Computed values

DD-PBE0 on HSE06 geometries predicts that the As–Be complex (As_N–Be_Ga) in wurtzite GaN [P63mc, no. 186] (charge 0, spin 1/2, about Cs symmetry, nucleus: N with 1 Be at 1.73 Å and 3 Ga at 1.94 to 1.98 Å, 3.02 Å from the atom with the most spin) has an isotropic part of the nitrogen-14 hyperfine tensor of 10.2 MHz, a dipolar hyperfine coupling T of ¹⁴N (A∥ = A_iso + 2T) of 3.73 MHz and a ∫(ρ↑ − ρ↓) dV over the atom's Voronoi cell of 0.071 electrons.
PBEsol on HSE06 geometries predicts that the Ca–vacancy complex (Ca_Al–V_N) in wurtzite AlN (charge -1, spin 1/2, about C1 symmetry, nucleus: N with 4 Al at 1.88 Å, 1.88 Å from the atom with the most spin) has an isotropic part of the nitrogen-14 hyperfine tensor of 15.2 MHz, a dipolar hyperfine coupling T of ¹⁴N (A∥ = A_iso + 2T) of 1.58 MHz, a ¹⁴N nuclear quadrupole coupling constant of -0.11 MHz and a ∫(ρ↑ − ρ↓) dV over the atom's Voronoi cell of 0.036 electrons.
DD-PBE0 on HSE06 geometries gives the Mg–Si complex (Mg_B–Si_B) in hexagonal BN (at the measured lattice, charge +1, spin 1/2, about C1 symmetry, nucleus: N with 2 B at 1.43 to 1.44 Å and 1 Mg at 2.00 Å, with the most spin) an isotropic part of the nitrogen-14 hyperfine tensor of 45.1 MHz, a dipolar hyperfine coupling T of ¹⁴N (A∥ = A_iso + 2T) of 35.5 MHz, a ¹⁴N nuclear quadrupole coupling constant of 4.23 MHz and a ∫(ρ↑ − ρ↓) dV over the atom's Voronoi cell of 0.688 electrons.